Crystal & Space group & Method & Absorption of a small sphere in water (400 to 700 nm) [μm²/μm³] & Absorption of a small sphere in water (700 to 1350 nm) [μm²/μm³] \\
\hline
intermetallic YNiPt & Imma, No. 74 & r2SCAN & 14 & 4.6 \\